| crystal | symmetry | case | method | remark | result |
|---|---|---|---|---|---|
| trigonal W4S3Se5 | P3m1 | under biaxial strain of +2% in the (0001) plane, other dimensions fixed | GFN1-xTB (tight binding) | - | strain-induced change in total energy 9.593 meV/atom; average in-plane stress (σ_xx + σ_yy)/2 (tensile > 0) 4.081 GPa |
| trigonal GaAl3N4 | P3m1 | uniaxial [0001] strain of -1.6% | PET-OMAD-S+D3(BJ) (machine-learned potential) | - | strain-induced change in total energy 2.702 meV/atom; uniaxial stress (tension positive) -5.032 GPa |
| W2Se3Te | - | nanosheet, +3% in-plane uniaxial strain perpendicular to the shortest lattice vector | PET-OMat-S (machine-learned potential) | - | strain-induced change in total energy 8.531 meV/atom; 2D uniaxial stress σ (positive in tension) 2.732 N/m |
| wurtzite indium antimonide | - | under biaxial strain of -1% in the (11-20) plane | DFT-PBE | - | strain-induced change in total energy 1.585 meV/atom; average in-plane stress (σ_xx + σ_yy)/2 (tensile > 0) -0.717 GPa |
| W2AuAl5 | P4/mmm | +0.5% biaxial strain in the (001) plane | DFT-PBE | - | strain-induced change in total energy 0.812 meV/atom; average in-plane stress (σ_xx + σ_yy)/2 (tensile > 0) 1.720 GPa |
| Mg5ZnO6 | Cmmm | +0.5% biaxial strain in the (001) plane | rigid-ion Morse (force field) | - | strain-induced change in total energy 0.473 meV/atom; average in-plane stress (σ_xx + σ_yy)/2 (tensile > 0) 1.579 GPa |
| tetragonal hafnium titanate | P-421m | +2.25% [100]/[001] shear strain | DFT-PBE | - | strain-induced change in total energy 1.974 meV/atom; tangential stress 2.402 GPa |
| trigonal Ga5AlN6 | P3m1 | under biaxial strain of -2.4% in the (0001) plane | DFT-PBEsol | - | strain-induced change in total energy 18.68 meV/atom; average in-plane stress (σ_xx + σ_yy)/2 (tensile > 0) -11.37 GPa |
| monoclinic Hf5NbN6 | C2/m | under biaxial strain of -0.75% in the (001) plane | PET-OMat-S (machine-learned potential) | - | strain-induced change in total energy 1.713 meV/atom; average in-plane stress (σ_xx + σ_yy)/2 (tensile > 0) -3.190 GPa |
| w-indium nitride | - | under biaxial strain of -0.75% in the (10-10) plane | PET-MAD-S 1.6+D3(BJ) (machine-learned potential) | - | strain-induced change in total energy 1.066 meV/atom; average in-plane stress (σ_xx + σ_yy)/2 (tensile > 0) -1.562 GPa |
| monoclinic Nb2CoInS2 | Pm | under biaxial strain of -1.5% in the (001) plane | SevenNet-0 (machine-learned potential) | - | strain-induced change in total energy 4.428 meV/atom; average in-plane stress (σ_xx + σ_yy)/2 (tensile > 0) -2.905 GPa |
| monoclinic CoPt3Ge4 | Pm | under biaxial strain of +1.5% in the (001) plane | DFT-PBE | - | strain-induced change in total energy 4.789 meV/atom; average in-plane stress (σ_xx + σ_yy)/2 (tensile > 0) 3.306 GPa |
| Ga3Te2Se | - | nanosheet, biaxial in-plane strain ε = +4.5% | DFT-PBE | - | strain-induced change in total energy 24.49 meV/atom; average in-plane stress (tensile positive) 2.108 N/m |
| cubic tungsten(VI) oxide | - | under biaxial strain of +2% in the (110) plane, other dimensions fixed | CHGNet 0.3.0 (machine-learned potential) | - | strain-induced change in total energy 18.18 meV/atom; average in-plane stress (σ_xx + σ_yy)/2 (tensile > 0) 9.895 GPa |
| fluorite-type purple plague | - | +1.6% [001] uniaxial strain, lateral dimensions fixed | EAM (force field) | - | strain-induced change in total energy 0.708 meV/atom; uniaxial stress (tension positive) 0.708 GPa |
| Na2GeO3 | Cmc21 | +2.25% biaxial strain in the (001) plane | SevenNet-l3i5 (machine-learned potential) | - | strain-induced change in total energy 4.811 meV/atom; average in-plane stress (σ_xx + σ_yy)/2 (tensile > 0) 2.273 GPa |
| rhombohedral Li4TaBiV2O12 | R3 | under biaxial strain of +2.4% in the (0001) plane, other dimensions fixed | optB86b-vdW+U | doubtful: it includes the strain energy of another functional's geometry | strain-induced change in total energy 5.758 meV/atom |
| tetragonal MnFeNi6 | P4/mmm | under biaxial strain of +1.6% in the (001) plane, other dimensions fixed | MACE-MPA-0 (machine-learned potential) | - | strain-induced change in total energy 7.818 meV/atom; average in-plane stress (σ_xx + σ_yy)/2 (tensile > 0) 6.626 GPa |
| rhombohedral silver cobalt oxide | R-3m | +1.5% [0001]/[11-20] shear strain | PET-OMat-S+D3(BJ) (machine-learned potential) | - | strain-induced change in total energy 0.104 meV/atom; tangential stress 0.234 GPa |
| tetragonal BST50 | I4mm | under biaxial strain of -1% in the (100) plane | PET-OMat-S (machine-learned potential) | - | strain-induced change in total energy 2.007 meV/atom; average in-plane stress (σ_xx + σ_yy)/2 (tensile > 0) -2.521 GPa |
| rhombohedral InAlPAs | R3m | under biaxial strain of -1% in the (0001) plane | GFN1-xTB (tight binding) | - | strain-induced change in total energy 1.577 meV/atom; average in-plane stress (σ_xx + σ_yy)/2 (tensile > 0) -0.987 GPa |
| Pd2GeSi | Pmn21 | -2% biaxial strain in the (010) plane | PET-OMAD-S (machine-learned potential) | - | strain-induced change in total energy 6.792 meV/atom; average in-plane stress (σ_xx + σ_yy)/2 (tensile > 0) -3.713 GPa |
| titanium dioxide(B) | - | under biaxial strain of +2.4% in the (010) plane, other dimensions fixed | optB88-vdW | - | strain-induced change in total energy 17.39 meV/atom; average in-plane stress (σ_xx + σ_yy)/2 (tensile > 0) 8.998 GPa |
| cubic calcium sulfate | F-43m | uniaxial [111] strain of -1% | RPBE | - | strain-induced change in total energy 0.267 meV/atom; uniaxial stress (tension positive) -0.250 GPa |
| monoclinic In8P7As | Cm | under biaxial strain of -3% in the (010) plane | GFN1-xTB (tight binding) | - | strain-induced change in total energy 15.97 meV/atom; average in-plane stress (σ_xx + σ_yy)/2 (tensile > 0) -3.164 GPa |
| A7 antimony | - | under biaxial strain of -1.2% in the (0001) plane | DFT-PBEsol | - | strain-induced change in total energy 2.402 meV/atom; average in-plane stress (σ_xx + σ_yy)/2 (tensile > 0) -1.015 GPa; average Fermi velocity 6.105 10⁵ m/s |
| Na2CaSnO4 | C2/m | +0.8% biaxial strain in the (010) plane | DFT (LDA) | doubtful: it includes the strain energy of another functional's geometry | strain-induced change in total energy 4.247 meV/atom |
| orthorhombic In2TeS | Ima2 | uniaxial [100] strain of -1% | DFT-r2SCAN | - | strain-induced change in total energy 0.579 meV/atom; uniaxial stress (tension positive) -0.604 GPa |
| trigonal Al3AsSb2 | P3m1 | +1.5% [0001]/[1-100] shear strain | PET-MAD-S 1.6+D3(BJ) (machine-learned potential) | - | strain-induced change in total energy 0.444 meV/atom; tangential stress 0.390 GPa |
| orthorhombic Mo3WSe8 | Pmm2 | under biaxial strain of -1.5% in the (010) plane | CHGNet 0.3.0+D3(BJ) (machine-learned potential) | - | strain-induced change in total energy 6.865 meV/atom; average in-plane stress (σ_xx + σ_yy)/2 (tensile > 0) -3.579 GPa |
| monoclinic Cd2Hg2S2TeSe | Pm | uniaxial [001] strain of +0.8% | DFT-PBE | - | strain-induced change in total energy 0.213 meV/atom; uniaxial stress (tension positive) 0.329 GPa |
| trigonal Hg3Zn5S8 | P3m1 | under biaxial strain of +3% in the (0001) plane, other dimensions fixed | DFT-PBE | - | strain-induced change in total energy 15.06 meV/atom; average in-plane stress (σ_xx + σ_yy)/2 (tensile > 0) 3.516 GPa |